Computed values

DFT-HSE06 gives the (112̄0) face of SrPtZn in P6̄m2 (8.6 Å film) (remark: doubtful: it includes the strain energy of another functional's geometry) a surface energy γ of 0.82 J m-2.

DFT (LDA) predicts that the (001) surface of VIr2 in I41/amd (17.3 Å film) (remark: doubtful: it includes the strain energy of another functional's geometry) has a surface energy γ of 3.77 J m-2.

DFT-r2SCAN predicts that the (001) surface of Sr2Pb in Pnma (10.1 Å film) (remark: doubtful: it includes the strain energy of another functional's geometry) has a surface energy γ of 0.56 J m-2.

DFT-HSE06 predicts that the (010) face of CaTa₂O₆ in C2/m (5.7 Å film) has a surface energy γ of 1.05 J m-2.

DFT-HSE06 predicts that the (001) face of TaTi₂O₆ in P4₂/mnm (13.4 Å film) (remark: doubtful: it includes the strain energy of another functional's geometry) has a surface energy γ of 1.26 J m-2.

DFT-r2SCAN gives the (100) face of Pu in Fddd (9.6 Å film) a surface energy γ of 2.09 J m-2.

SCAN+rVV10 predicts that the (101) face of NbPd in P4/mmm (6.9 Å film) has a surface energy γ of 2.38 J m-2.

DFT-r2SCAN predicts that the (010) face of MgCd₂Te₃ in Cc (20.6 Å film) has a surface energy γ of 0.32 J m-2.

DFT-HSE06 predicts that the (010) face of CaZr₅N₆ in C2/m (14.6 Å film) (remark: doubtful: it includes the strain energy of another functional's geometry) has a surface energy γ of 3.22 J m-2.

DFT-r2SCAN predicts that the (100) face of In₃Ga₂AsSb₄ in Imm2 (8.9 Å film) has a surface energy γ of 0.49 J m-2.

DFT-PBEsol gives the (010) face of HgGeSe in P2₁/m (7.9 Å film) a surface energy γ of 0.28 J m-2.

DFT (LDA) predicts that the (010) face of Ba₃MgGe₂ in Ibam (7.7 Å film) (remark: doubtful: it includes the strain energy of another functional's geometry) has a surface energy γ of 0.47 J m-2.

DFT (LDA) predicts that the (010) face of Ba₂SrTaO₆ in C2/m (6.0 Å film) (remark: doubtful: it includes the strain energy of another functional's geometry) has a surface energy γ of 0.97 J m-2.

DFT-PBEsol gives the (100) surface of Mn2FeCo in I-4m2 (5.2 Å film) (remark: doubtful) a surface energy γ of 3.56 J m-2.

PET-OMat-S (machine-learned potential) predicts that the (11-20) surface of MgCd2SSe2 in P3m1 (3.9 Å film) has a surface energy γ of 0.18 J m-2.

DFT-PBEsol gives the (001) face of ullmannite-type IrBiSe (12.6 Å film) a surface energy γ of 1.06 J m-2.

PET-OMat-S (machine-learned potential) predicts that the (101) face of InGa₂Sn in P4/nmm (12.3 Å film) has a surface energy γ of 0.36 J m-2.

DFT-PBEsol gives the (10-10) surface of RhPdO2 in R-3m (3.5 Å film) a surface energy γ of 1.28 J m-2.

DFT-PBEsol gives the (100) surface of Rb3O4F in I4/mmm (8.1 Å film) a surface energy γ of 0.27 J m-2.

mBEEF predicts that the (110) face of NbAu in P4/mmm (6.0 Å film) (remark: doubtful: it includes the strain energy of another functional's geometry) has a surface energy γ of 1.84 J m-2.

DFT-PBEsol gives the (101) surface of Hf3FeRh2 in P4/mmm (11.9 Å film) a surface energy γ of 2.37 J m-2.

MACE-MPA-0+D3(BJ) (machine-learned potential) gives the (100) face of Bi₂S₂Se in Immm (12.2 Å film) (remark: doubtful: the cells may differ in a second way, such as a distortion that only some of them made, so their differences needn't come from the stated change) a surface energy γ of 0.47 J m-2.

PET-OMat-S (machine-learned potential) predicts that the (110) face of HfIr₂Zn in Fm3̄m (6.6 Å film) has a surface energy γ of 1.89 J m-2.

PET-OMAD-S (machine-learned potential) gives the (010) surface of Sr2AgAl in P21/m (7.0 Å film) a surface energy γ of 0.60 J m-2.

DFT-HSE06 gives the (112̄0) face of BaCaS₂ in P6₃/mmc (10.4 Å film) a surface energy γ of 0.68 J m-2.

DFT-r2SCAN gives the (100) face of Sr₂PbGe₂ in Cmmm (8.1 Å film) a surface energy γ of 0.79 J m-2.

vdW-DF-cx gives the (010) face of RuIrCo₃ in Imm2 (3.5 Å film) (remark: doubtful: it includes the strain energy of another functional's geometry) a surface energy γ of 3.38 J m-2.

DFT-r2SCAN predicts that the (010) face of SrTeO₄ in P2/c (18.1 Å film) has a surface energy γ of 0.48 J m-2.

DFT-r2SCAN gives the (001) face of Nb₂Pt₃ in Immm (14.2 Å film) a surface energy γ of 2.59 J m-2.

SevenNet-0 (machine-learned potential) gives the (001) face of Sc₂NiAl₄Si₂ in I4/mmm (9.3 Å film) a surface energy γ of 1.09 J m-2.

DFT-HSE06 predicts that the (110) face of Ti₃AuAl₂ in P4/mmm (8.0 Å film) (remark: doubtful: it includes the strain energy of another functional's geometry) has a surface energy γ of 1.82 J m-2.

HSE03+SOC gives the (110) surface of HgTl in Pm-3m (5.3 Å film) (remark: doubtful: it includes the strain energy of another functional's geometry) a surface energy γ of 0.26 J m-2.